DFT results

When triclinic SnAuPtGe7 [P1] is calculated with PET-OMat-S (machine-learned potential), the bulk modulus is 67 GPa.
In the lab, Al2O3 (R-3c) shows a bulk modulus of 257 GPa (corundum). We ran MACE-MPA-0 (machine-learned potential) on α-aluminum oxide [R-3c] and found that its bulk modulus is 232 GPa.
When Ga2TeSe [P-6m2] is calculated with r2SCAN+D4, the bulk modulus is 27 GPa.
When trigonal Zn3CdMg2O6 [P3m1] is calculated with DFT-PBEsol, the bulk modulus is 168 GPa.
When monoclinic LuYMg8Rb2Sb8 [C2/m] is calculated with DFT-PBEsol, the bulk modulus is 41 GPa.
We ran PET-OMat-S (machine-learned potential) on orthorhombic MnPBr [Pca21] (remark: not the ground state) and found that its bulk modulus is 82 GPa.
When Y3BiSe4 [Pm-3m] is calculated with MACE-MPA-0 (machine-learned potential), the bulk modulus is 68 GPa.
We ran MACE-MPA-0 (machine-learned potential) on tetragonal In2La6CO [P4/mmm] and found that its bulk modulus is 58 GPa.